Simulation summary

When a restructured, hydroxylated h-La<sub>2</sub>O<sub>3</sub>(0001) surface bearing OH, after OH-to-Br exchange at 5.0 sites per nm² (periodic surface cell, 1.20 nm² in area) is calculated with r2SCAN+rVV10 (remark: a rebuilt layer, which a real surface needn't reach; from a provisional projection), the mean ICOHP of the intact back bonds to O before the modification (surface La bonded to 2 Br of the added atoms) is -3.24 eV and the mean ICOHP of the intact back bonds to O after the modification (surface La bonded to 2 Br of the added atoms) is -3.01 eV.